Computed values

strontium-doped Hf0.5Zr0.5O2 in the polar Pca2_1 phase, Sr on 6.25% of cation sites with compensating V_O on 3.12% of O sites (epitaxially strained to the (001) plane of the polar phase at 0% biaxial strain, in its own lowest-energy orientation, single Hf15Zr15Sr2O62 SQS) was studied in HSE06 on r2SCAN+rVV10 geometries (remark: not checked against measurements), where its energy relative to the polar Pca21 film equals 0.0 meV per formula unit. antipolar orthorhombic Pbca HfO2 with a scandium cation fraction of 6.25% and a compensating oxygen-vacancy concentration of 1.56% of O sites (epitaxially strained to the (111) plane of the polar phase at -1% biaxial strain, in its own lowest-energy orientation, single Hf30Sc2O63 SQS) was studied in DFT (LDA) (remark: not checked against measurements), where its energy relative to the polar Pca21 film equals -18.7 meV per formula unit. Within DFT-PBEsol, orthorhombic Hf0.5Zr0.5O2 (space group Pbca, antipolar) (epitaxially strained to the (011) plane of the polar phase at +3% biaxial strain, in its own lowest-energy orientation, single Hf16Zr16O64 SQS) (remark: not checked against measurements) is found to have an energy relative to the polar Pca21 film of 4.9 meV per formula unit. Within HSE06 on r2SCAN+rVV10 geometries, HfO2, tetragonal, S.G. P42/nmc, 12.5% of cation sites occupied by Ce (epitaxially strained to the (111) plane of the polar phase at +2% biaxial strain, in its own lowest-energy orientation, single Hf28Ce4O64 SQS) (remark: the same calculation in r2SCAN+rVV10 missed its lab check; the tetragonal cell is distorted, and is tetragonal only on average) is found to have an energy relative to the polar Pca21 film of 31.3 meV per formula unit. In-doped m-HfO2 (P21/c), 6.25 cat% In, with 1.56% compensating O vacancies (epitaxially strained to the (001) plane of the polar phase at -2% biaxial strain, in its own lowest-energy orientation, single Hf30In2O63 SQS) was studied in DFT (LDA) (remark: not checked against measurements), where its energy relative to the polar Pca21 film equals -37.7 meV per formula unit. Within DFT (LDA), La-doped m-ZrO2 (P21/c), 6.25 cat% La, with 1.56% compensating O vacancies (epitaxially strained to the (111) plane of the polar phase at 0% biaxial strain, in its own lowest-energy orientation, single Zr30La2O63 SQS) (remark: not checked against measurements; the monoclinic phase is strongly distorted) is found to have an energy relative to the polar Pca21 film of 59.0 meV per formula unit. antipolar orthorhombic (Pbca) Hf0.5Zr0.5O2 with Be on 3.12% of the cation sites and compensating vacancies on 1.56% of the O sites (clamped to the polar phase's (111) plane at 0% biaxial strain, in its own lowest orientation, one quasi-random Zr16Hf15BeO63 cell) was studied in DFT-PBEsol (remark: not checked against measurements), where its energy relative to the polar Pca21 film equals -3.5 meV per formula unit. Within DFT-r2SCAN, La,Ta co-doped antipolar orthorhombic Pbca HfO2 with 6.25% La and 6.25% Ta on the cation sites (epitaxially strained to the (001) plane of the polar phase at -2% biaxial strain, in its own lowest-energy orientation, single Hf28La2Ta2O64 SQS) (remark: not checked against measurements) is found to have an energy relative to the polar Pca21 film of -41.9 meV per formula unit. strontium-doped Hf0.5Zr0.5O2 in the polar Pca2_1 phase, Sr on 3.12% of cation sites with compensating V_O on 1.56% of O sites (epitaxially strained to the (001) plane of the polar phase at -1% biaxial strain, in its own lowest-energy orientation, single Zr16Hf15SrO63 SQS) was studied in DFT (LDA) (remark: not checked against measurements), where its energy relative to the polar Pca21 film equals 0.0 meV per formula unit. Within DFT-PBEsol, t-HfO2 (P42/nmc) with 3.12% N on the anion sites and 1.56% compensating O vacancies (per O site) (clamping: polar-phase (111) plane at 0% biaxial strain, orientation: lowest in energy for this phase, cell: Hf32O61N2) (remark: the same calculation in r2SCAN+rVV10 missed its lab check; the tetragonal cell is distorted, and is tetragonal only on average) is found to have an energy relative to the polar Pca21 film of 51.2 meV per formula unit. Er-doped m-Hf0.5Zr0.5O2 (P21/c), 6.25 cat% Er, with 1.56% compensating O vacancies (epitaxially strained to the (001) plane of the polar phase at +2% biaxial strain, in its own lowest-energy orientation, single Hf15Zr15Er2O63 SQS) was studied in DFT-r2SCAN (remark: not checked against measurements), where its energy relative to the polar Pca21 film equals -79.0 meV per formula unit. antipolar orthorhombic (Pbca) ZrO2 with Ce on 12.5% of the cation sites (clamped to the polar phase's (111) plane at 0% biaxial strain, in its own lowest orientation, one quasi-random Zr28Ce4O64 cell) was studied in DFT-r2SCAN (remark: not checked against measurements), where its energy relative to the polar Pca21 film equals 0.4 meV per formula unit. calcium-doped tetragonal HfO2 (space group P42/nmc) with Ca on 6.25% of its cation sites and compensating vacancies on 3.12% of its O sites (epitaxially strained to the (111) plane of the polar phase at +2% biaxial strain, in its own lowest-energy orientation, single Hf30Ca2O62 SQS) was studied in DFT (LDA) (remark: the same calculation in r2SCAN+rVV10 missed its lab check; the tetragonal cell is distorted, and is tetragonal only on average), where its energy relative to the polar Pca21 film equals -24.1 meV per formula unit. tin-doped HfO2, antipolar orthorhombic phase (Pbca), dopant concentration 6.25% of cation sites (epitaxially strained to the (111) plane of the polar phase at +2% biaxial strain, in its own lowest-energy orientation, single Hf30Sn2O64 SQS) was studied in r2SCAN+rVV10 (remark: not checked against measurements), where its energy relative to the polar Pca21 film equals -1.7 meV per formula unit. Within DFT-r2SCAN, La-doped orthorhombic Pbcn HfO2 with 12.5% of cation sites doped and charge-compensating O vacancies on 3.12% of O sites (epitaxially strained to the (001) plane of the polar phase at -2% biaxial strain, in its own lowest-energy orientation, single Hf28La4O62 SQS) (remark: not checked against measurements; the polar phase is strongly distorted) is found to have an energy relative to the polar Pca21 film of -2.0 meV per formula unit. Within DFT-PBEsol, tetragonal (P42/nmc) Hf0.5Zr0.5O2 with Ga on 12.5% of the cation sites and compensating vacancies on 3.12% of the O sites (clamped to the polar phase's (001) plane at 0% biaxial strain, in its own lowest orientation, one quasi-random Hf14Zr14Ga4O62 cell) (remark: the same calculation in r2SCAN+rVV10 missed its lab check; the tetragonal cell is distorted, and is tetragonal only on average) is found to have an energy relative to the polar Pca21 film of -19.7 meV per formula unit. antipolar orthorhombic Pbca Hf0.5Zr0.5O2 with a magnesium cation fraction of 3.12% and a compensating oxygen-vacancy concentration of 1.56% of O sites (epitaxially strained to the (001) plane of the polar phase at +1% biaxial strain, in its own lowest-energy orientation, single Zr16Hf15MgO63 SQS) was studied in DFT-r2SCAN (remark: not checked against measurements), where its energy relative to the polar Pca21 film equals -12.8 meV per formula unit. barium-doped tetragonal Hf0.5Zr0.5O2 (space group P42/nmc) with Ba on 6.25% of its cation sites and compensating vacancies on 3.12% of its O sites (epitaxially strained to the (111) plane of the polar phase at +2% biaxial strain, in its own lowest-energy orientation, single Hf15Zr15Ba2O62 SQS) was studied in r2SCAN+rVV10 (remark: this method missed its lab check; the polar phase is strongly distorted; the tetragonal cell is distorted, and is tetragonal only on average), where its energy relative to the polar Pca21 film equals 13.0 meV per formula unit. tetragonal (P42/nmc) ZrO2 with Lu on 6.25% of the cation sites and compensating vacancies on 1.56% of the O sites (clamped to the polar phase's (111) plane at 0% biaxial strain, in its own lowest orientation, one quasi-random Zr30Lu2O63 cell) was studied in DFT-r2SCAN (remark: the same calculation in r2SCAN+rVV10 missed its lab check), where its energy relative to the polar Pca21 film equals 10.1 meV per formula unit. Within DFT-r2SCAN, antipolar orthorhombic Pbca HfO2 with a scandium cation fraction of 12.5% and a compensating oxygen-vacancy concentration of 3.12% of O sites (epitaxially strained to the (111) plane of the polar phase at +2% biaxial strain, in its own lowest-energy orientation, single Hf28Sc4O62 SQS) (remark: not checked against measurements) is found to have an energy relative to the polar Pca21 film of -3.6 meV per formula unit. gallium-doped ZrO2 in the polar Pca2_1 phase, Ga on 6.25% of cation sites with compensating V_O on 1.56% of O sites (epitaxially strained to the (111) plane of the polar phase at 0% biaxial strain, in its own lowest-energy orientation, single Zr30Ga2O63 SQS) was studied in DFT (LDA) (remark: not checked against measurements), where its energy relative to the polar Pca21 film equals 0.0 meV per formula unit. Ba-doped m-Hf0.5Zr0.5O2 (P21/c), 3.12 cat% Ba, with 1.56% compensating O vacancies (epitaxially strained to the (001) plane of the polar phase at +3% biaxial strain, in its own lowest-energy orientation, single Zr16Hf15BaO63 SQS) was studied in r2SCAN+rVV10 (remark: not checked against measurements), where its energy relative to the polar Pca21 film equals -81.0 meV per formula unit. polar orthorhombic (Pca21) HfO2 with La on 6.25% of the cation sites and Nb on 6.25% of the cation sites (clamped to the polar phase's (001) plane at 0% biaxial strain, in its own lowest orientation, one quasi-random Hf28La2Nb2O64 cell) was studied in DFT-r2SCAN (remark: not checked against measurements), where its energy relative to the polar Pca21 film equals 0.0 meV per formula unit. Al,Ta co-doped antipolar orthorhombic Pbca Hf0.5Zr0.5O2 with 6.25% Al and 6.25% Ta on the cation sites (epitaxially strained to the (001) plane of the polar phase at -2% biaxial strain, in its own lowest-energy orientation, single Hf14Zr14Al2Ta2O64 SQS) was studied in DFT (LDA) (remark: not checked against measurements), where its energy relative to the polar Pca21 film equals -20.4 meV per formula unit.